Formula, Space group, Case, Theory, Energy in RPBE above the lower structure in its try's report [meV per atom]
tetragonal PdBi2, -, compare: structure, RPBE against the same structure, 52
lead tungstate, I4_1/amd, compare: structure, RPBE against the same structure, -7
cesium chromate, C2/m, compare: structure, RPBE against the same structure, 3
boron oxide, Fdd2, compare: structure, RPBE against the same structure, -18
lutetium tantalate, P2_1, compare: structure, RPBE against the same structure, 96
barium titanate, Cmc2_1, compare: structure, RPBE against the same structure, -2
potassium tantalate, Ima2, compare: structure, RPBE against the same structure, -4
TbAuSn, P6_3mc, compare: structure, RPBE against the same structure, 40
Ca2PtAu, Fm-3m, compare: structure, RPBE against the same structure, 38
potassium hexafluoroniobate, P-31c, compare: structure, RPBE against the same structure, -11
TiNiSi, P-62m, compare: structure, RPBE against the same structure, 38
ZrCuZn, Imma, compare: structure, RPBE against the same structure, 41